HfO2, polar orthorhombic Pca21 structure, O sublattice 4.69% vacant with no charge compensation, fully relaxed Hf32O61 supercell / r2SCAN+rVV10 / volumetric mass density: 10.559 g/cm^3 / ω_eff of the polar phonons: 317 cm⁻¹
monoclinic (P21/c) Hf0.5Zr0.5O2 with Y on 12.5% of the cation sites and compensating vacancies on 3.12% of the O sites, clamped to the polar phase's (111) plane at +2% biaxial strain, in its own lowest orientation, one quasi-random Hf14Zr14Y4O62 cell / r2SCAN+rVV10 / volumetric mass density: 7.744 g/cm^3 / ω_eff of the polar phonons: 332 cm⁻¹
solid Sn(C4H10Se)2Cl4 (C4H10Se has SMILES CC[Se]CC), 2 formula units per primitive cell of the P21/c molecular crystal / rev-vdW-DF2 / mass per unit volume: 2.137 g/cm^3 / lattice constant along the unique axis: 11.525 Å / lowest optical phonon frequency ω_opt(Γ): 16 cm⁻¹
solid Zn(C13H30N3S)2 (C13H30N3S has SMILES CC(C)(C)N=S(C)(=NC(C)(C)C)[N-]C(C)(C)C), molecular crystal, C2/c, Z = 2 (primitive cell), ordered model of the disordered structure / rev-vdW-DF2 / mass per unit volume: 1.217 g/cm^3 / lattice constant along the unique axis: 8.728 Å
P42/nmc tetragonal ZrO2, Al on 18.8% of cation sites, compensating O vacancies on 4.69% of O sites, relaxed lattice parameters and positions (zero stress), one Zr26Al6O61 SQS, no configurational averaging / r2SCAN+rVV10 (remark: the tetragonal cell is distorted, and is tetragonal only on average) / volumetric mass density: 5.556 g/cm^3 / ω_eff of the polar phonons: 291 cm⁻¹
monoclinic (P21/c) ZrO2 with Y on 6.25% of the cation sites, Si on 3.12% of the cation sites and compensating vacancies on 1.56% of the O sites, stress-free, one quasi-random Zr29Y2SiO63 cell / r2SCAN+rVV10 / volumetric mass density: 5.648 g/cm^3 / ω_eff of the polar phonons: 345 cm⁻¹
solid Rh(C15H23Si2)(cod) (C15H23Si2 has SMILES C[Si](C)(C)c1cc([Si](C)(C)C)[c-]2ccccc12), hypothetical molecular crystal isostructural with its cobalt counterpart, space group P21/c, 4 formula units per primitive cell / rev-vdW-DF2 / mass per unit volume: 1.409 g/cm^3 / lattice constant along the unique axis: 13.469 Å
Hf0.5Zr0.5O2:Y,Ge (P21/c monoclinic), Y on 6.25% and Ge on 3.12% of cation sites, compensating vacancies on 1.56% of O sites, relaxed lattice parameters and positions (zero stress), one Zr15Hf14Y2GeO63 SQS, no configurational averaging / r2SCAN+rVV10 / volumetric mass density: 7.596 g/cm^3 / ω_eff of the polar phonons: 342 cm⁻¹
wurtzite GaN doped with 33.3% Sc on the cation sites, film orientation (0001), +2% biaxial strain, Ga32Sc16N48 simulation cell, one quasi-random structure / r2SCAN+rVV10 / volumetric mass density: 5.038 g/cm^3 / effective frequency of polar phonons polarised perpendicular to c: 519 cm⁻¹ / effective polar phonon frequency along c: 428 cm⁻¹
P42/nmc tetragonal HfO2, Ca on 6.25% of cation sites, compensating O vacancies on 3.12% of O sites, epitaxial constraint: polar phase (001), biaxial strain +2%, orientation of lowest energy for this phase, 1 SQS, Hf30Ca2O62 / r2SCAN+rVV10 (remark: the tetragonal cell is distorted, and is tetragonal only on average) / volumetric mass density: 9.694 g/cm^3 / ω_eff of the polar phonons: 234 cm⁻¹
monoclinic (P21/c) ZrO2 with Sr on 6.25% of the cation sites and compensating vacancies on 3.12% of the O sites, with the dopants filling adjacent cation planes in turn, normal to the polar phase's c axis, stress-free, Zr30Sr2O62 cell / r2SCAN+rVV10 / volumetric mass density: 5.715 g/cm^3 / ω_eff of the polar phonons: 339 cm⁻¹
P42/nmc tetragonal ZrO2, Al on 6.25% of cation sites, compensating O vacancies on 1.56% of O sites, epitaxial constraint: polar phase (111), biaxial strain +3%, orientation of lowest energy for this phase, 1 SQS, Zr30Al2O63 / r2SCAN+rVV10 (remark: the tetragonal cell is distorted, and is tetragonal only on average) / volumetric mass density: 5.751 g/cm^3 / ω_eff of the polar phonons: 224 cm⁻¹
monoclinic (P21/c) ZrO2 with La on 12.5% of the cation sites, Si on 6.25% of the cation sites and compensating vacancies on 3.12% of the O sites, stress-free, one quasi-random Zr26La4Si2O62 cell / r2SCAN+rVV10 / volumetric mass density: 5.683 g/cm^3 / ω_eff of the polar phonons: 320 cm⁻¹
wurtzite Al0.67Sc0.33N with Y on 8.33% of the cation sites, (0001) film at +1% biaxial strain, one quasi-random Al28Sc16Y4N48 cell / r2SCAN+rVV10 / volumetric mass density: 3.577 g/cm^3 / effective frequency of polar phonons polarised perpendicular to c: 574 cm⁻¹ / effective polar phonon frequency along c: 443 cm⁻¹
Mo3Al [Pm-3n], randomly distributed Mo vacancies, concentration 8% on the molybdenum sublattice, 6.2 per 100 sites overall / DFT (PBEsol) / crystallographic density D_x: 8.31 g/cm^3 / ΔV/V_0 vs. the defect-free crystal with equal site count (uncertainty ≥ 0.5 percentage points): -1.7 %
charge-compensated La/Ti co-doped polar orthorhombic ZrO2 (Pca2_1) with La on 6.25% and Ti on 3.12% of cation sites and vacancies on 1.56% of O sites, relaxed lattice parameters and positions (zero stress), one Zr29La2TiO63 SQS, no configurational averaging / r2SCAN+rVV10 / volumetric mass density: 6.001 g/cm^3 / ω_eff of the polar phonons: 286 cm⁻¹
wurtzite GaN doped with 16.7% B on the cation sites, film orientation (0001), 0% biaxial strain, Ga40B8N48 simulation cell, one quasi-random structure / r2SCAN+rVV10 / volumetric mass density: 5.966 g/cm^3 / effective frequency of polar phonons polarised perpendicular to c: 582 cm⁻¹ / effective polar phonon frequency along c: 522 cm⁻¹
polar orthorhombic (Pca21) Hf0.5Zr0.5O2, (111) film at +2% biaxial strain, one quasi-random Hf16Zr16O64 cell / r2SCAN+rVV10 / volumetric mass density: 8.083 g/cm^3 / ω_eff of the polar phonons: 287 cm⁻¹
polar Pca2₁ Hf0.5Zr0.5O2 containing Ga on 6.25% of cation sites together with compensating O-site vacancies on 1.56% of O sites, film orientation (001), -1% biaxial strain, Hf15Zr15Ga2O63 simulation cell, one quasi-random structure / r2SCAN+rVV10 / volumetric mass density: 8.196 g/cm^3 / ω_eff of the polar phonons: 300 cm⁻¹
Hf0.25Zr0.75O2 (Pca2₁) doped with Ge at 6.25% of the cation sublattice, relaxed lattice parameters and positions (zero stress), one Zr23Hf7Ge2O64 SQS, no configurational averaging / r2SCAN+rVV10 / volumetric mass density: 6.965 g/cm^3 / ω_eff of the polar phonons: 292 cm⁻¹
(Mg, W)-codoped t-ZrO2 (P42/nmc) with dopants on 3.12% and 3.12% of cation sites, respectively, relaxed lattice parameters and positions (zero stress), one Zr30MgWO64 SQS, no configurational averaging / r2SCAN+rVV10 / volumetric mass density: 6.114 g/cm^3 / ω_eff of the polar phonons: 206 cm⁻¹
(Sc, P)-codoped t-Hf0.5Zr0.5O2 (P42/nmc) with dopants on 3.12% and 3.12% of cation sites, respectively, relaxed lattice parameters and positions (zero stress), one Hf15Zr15ScPO64 SQS, no configurational averaging / r2SCAN+rVV10 / volumetric mass density: 8.051 g/cm^3 / ω_eff of the polar phonons: 198 cm⁻¹
P42/nmc tetragonal HfO2, Cr on 18.8% of cation sites, compensating O vacancies on 4.69% of O sites, relaxed lattice parameters and positions (zero stress), one Hf26Cr6O61 SQS, no configurational averaging / r2SCAN+rVV10 (remark: the tetragonal cell is distorted, and is tetragonal only on average) / volumetric mass density: 9.602 g/cm^3 / ω_eff of the polar phonons: 282 cm⁻¹
t-HfO2 (P42/nmc), lattice-matched to the polar phase's (111) plane under -3% biaxial strain, in its own preferred orientation by energy / r2SCAN+rVV10 (remark: the tetragonal cell is distorted, and is tetragonal only on average) / volumetric mass density: 10.096 g/cm^3 / ω_eff of the polar phonons: 298 cm⁻¹